Simulation summary

* the gas-phase ion-pair formation e⁻ + Pt(OH) → Pt⁺ + OH⁻ + e⁻: ωB97M-V//ωB97X-D3(BJ) (remark: not checked against measurements) minimum energy thermochemically required for the reaction at 0 K 9.89 eV
* fragmentation of gaseous Al(NH2)2 into Al(NH2) and NH2⁻ upon electron capture: r²SCAN-D4//ωB97X-D3(BJ) (remark: not checked against measurements) minimum energy thermochemically required for the reaction at 0 K 2.25 eV
* gas-phase ion-pair formation e⁻ + BMe(OiPr) → BMe⁺ + OiPr⁻ + e⁻: CCSD(T)//ωB97X-D3(BJ) (remark: not checked against measurements) minimum energy thermochemically required for the reaction at 0 K 11.73 eV
* gas-phase ion-pair formation e⁻ + BMe3 → BMe2⁺ + CH3⁻ + e⁻: r²SCAN-D4//ωB97X-D3(BJ) (remark: not checked against measurements) minimum energy thermochemically required for the reaction at 0 K 10.31 eV
* dissociative electron ionisation of an isolated SiF2 molecule into SiF⁺, atomic fluorine and 2 outgoing electrons: CCSD(T)//ωB97X-D3(BJ) (remark: not checked against measurements) minimum energy thermochemically required for the reaction at 0 K 13.98 eV
* the gas-phase dissociative ionization e⁻ + GaCl2(dmp) → GaCl(dmp) + Cl⁺ + 2 e⁻, dmp: 3-dimethylaminopropyl: r²SCAN-D4//ωB97X-D3(BJ) (remark: not checked against measurements) minimum energy thermochemically required for the reaction at 0 K 17.63 eV
* the gas-phase dissociative ionization e⁻ + PCl2(SMe) → PCl2⁺ + SMe + 2 e⁻: PBE0-D3(BJ)//ωB97X-D3(BJ) (remark: not checked against measurements) minimum energy thermochemically required for the reaction at 0 K 11.31 eV
* gas-phase dissociative electron attachment e⁻ + SeEt2 → SeEt + C2H5⁻: ωB97M-V//ωB97X-D3(BJ) (remark: not checked against measurements) minimum energy thermochemically required for the reaction at 0 K 2.79 eV
* the gas-phase ion-pair formation e⁻ + SeOCl2 → SeOCl⁺ + Cl⁻ + e⁻: B2GP-PLYP-D3(BJ)//ωB97X-D3(BJ) (remark: not checked against measurements) minimum energy thermochemically required for the reaction at 0 K 8.08 eV
* the gas-phase dissociative electron attachment e⁻ + GaMe(tBu) → GaMe + tBu⁻: B2GP-PLYP-D3(BJ)//ωB97X-D3(BJ) (remark: not checked against measurements) minimum energy thermochemically required for the reaction at 0 K 1.14 eV
* process ZnBr(g) + e⁻ → Zn(g) + Br⁺(g) + 2e⁻: r²SCAN-D4//ωB97X-D3(BJ) (remark: not checked against measurements) minimum energy thermochemically required for the reaction at 0 K 13.70 eV
* ionizing collision of an electron with a free InOBr molecule producing InO + Br⁺ + 2e: PBE0-D3(BJ)//ωB97X-D3(BJ) (remark: not checked against measurements) minimum energy thermochemically required for the reaction at 0 K 14.43 eV
* the gas-phase ion-pair formation e⁻ + SiF3(OH) → SiF3⁺ + OH⁻ + e⁻: ωB97M-V//ωB97X-D3(BJ) (remark: not checked against measurements) minimum energy thermochemically required for the reaction at 0 K 13.26 eV
* ionizing collision of an electron with a free PFCl2 molecule producing PFCl + Cl⁺ + 2e: PBE0-D3(BJ)//ωB97X-D3(BJ) (remark: not checked against measurements) minimum energy thermochemically required for the reaction at 0 K 16.41 eV
* ionizing collision of an electron with a free BH2F molecule producing BHF + H⁺ + 2e: B2GP-PLYP-D3(BJ)//ωB97X-D3(BJ) (remark: not checked against measurements) minimum energy thermochemically required for the reaction at 0 K 17.96 eV
* gas-phase dissociative electron attachment e⁻ + MoO2Cl(OtBu) → MoO2Cl + OtBu⁻: ωB97M-V//ωB97X-D3(BJ) (remark: not checked against measurements) minimum energy thermochemically required for the reaction at 0 K 2.49 eV
* Rh(C2H4)⁻ + CO⁺ ion-pair channel of gas-phase Rh(C2H4)(CO) under electron impact: B2GP-PLYP-D3(BJ)//ωB97X-D3(BJ) (remark: not checked against measurements) minimum energy thermochemically required for the reaction at 0 K 15.60 eV
* gas-phase dissociative ionization e⁻ + WPhCl5 → WCl5 + Ph⁺ + 2 e⁻: r²SCAN-D4//ωB97X-D3(BJ) (remark: not checked against measurements) minimum energy thermochemically required for the reaction at 0 K 9.76 eV
* gas-phase ion-pair formation e⁻ + AlCl2(SMe) → AlCl(SMe)⁺ + Cl⁻ + e⁻: CCSD(T)//ωB97X-D3(BJ) (remark: not checked against measurements) minimum energy thermochemically required for the reaction at 0 K 8.74 eV
* the gas-phase dissociative electron attachment e⁻ + InMeEt → InEt⁻ + CH3: r²SCAN-D4//ωB97X-D3(BJ) (remark: not checked against measurements) minimum energy thermochemically required for the reaction at 0 K 0.77 eV
* gas-phase dissociative electron attachment e⁻ + GaMe2(NSi2H6) → GaMe(NSi2H6) + CH3⁻: PBE0-D3(BJ)//ωB97X-D3(BJ) (remark: not checked against measurements) minimum energy thermochemically required for the reaction at 0 K 3.23 eV
* gas-phase ion-pair formation e⁻ + AlCl(OSiMe3) → Al(OSiMe3)⁺ + Cl⁻ + e⁻: PBE0-D3(BJ)//ωB97X-D3(BJ) (remark: not checked against measurements) minimum energy thermochemically required for the reaction at 0 K 8.01 eV
* gas-phase dissociative electron attachment e⁻ + Co(CO)(NO)(NCMe) → Co(CO)(NO)⁻ + MeCN, NCMe: acetonitrile: ωB97M-V//ωB97X-D3(BJ) (remark: not checked against measurements; spin-contaminated) minimum energy thermochemically required for the reaction at 0 K -0.44 eV
* the gas-phase dissociative electron attachment e⁻ + NEtMe2 → NMe2⁻ + C2H5, parent molecule: ethyldimethylamine: B2GP-PLYP-D3(BJ)//ωB97X-D3(BJ) (remark: not checked against measurements) minimum energy thermochemically required for the reaction at 0 K 2.72 eV